Within r²SCAN with HSE06 band edges, a Pt-site vacancy in Na4Pt3TiO8 (No. 12) (4e site (0.25, 0.25, 0)) (remark: further charges may be stable) is found to have a number of unpaired electrons in the -1 charge state of 1 and a number of unpaired electrons in the -2 charge state of 0.00.
Mn on Sc's site in SrSc2(SeO3)4 (P-1) (site 1e at 0.5 0.5 0) was studied in r²SCAN with HSE06 band edges (remark: further charges may be stable), where its number of unpaired electrons in the +1 charge state equals 3, its number of unpaired electrons in the 0 charge state equals 4 and its number of unpaired electrons in the -1 charge state equals 5.
Within r²SCAN+rVV10 with HSE06 band edges, a Se-on-Cd antisite defect in MgCdSe2 (No. 115) is found to have a number of unpaired electrons in the +2 charge state of 0.00, a number of unpaired electrons in the +1 charge state of 1, a number of unpaired electrons in the 0 charge state of 0.00, a number of unpaired electrons in the -1 charge state of 1 and a number of unpaired electrons in the -2 charge state of 0.00.
Si on N's site in 3R β-CuSCN (R3m) was studied in r²SCAN with HSE06 band edges, where its number of unpaired electrons in the +1 charge state equals 0.00, its number of unpaired electrons in the 0 charge state equals 1 and its number of unpaired electrons in the -1 charge state equals 0.00.